Computed values

1. amorphous SiO2 with 4.1 OH per 100 Å² of surface, reaction O-H* + Ru(EtCp)2 → O-Ru(EtCp)* + EtCpH (Ru(EtCp)2 = bis(ethylcyclopentadienyl)ruthenium) at a full inhibitor layer of 2,2,6,6-tetramethyl-3,5-heptanedione (enol) (bound by Hthd + OH* → C11H19O2* + H2O; 1.4 per nm²), less one molecule per cell,, 1.45 nm² cell: HSE06-D3(BJ)//r2SCAN+rVV10 (remark: not checked against measurements; one patch of a glass that a learned potential made; the slab has a lower form) transition-state energy (relative to the separated reactants) 0.78 eV, activation barrier (from the adsorbed state) 1.87 eV, reaction energy (from the separated reactants to the adsorbed products) -0.07 eV, reaction energy (from the separated reactants to the separated products) 1.82 eV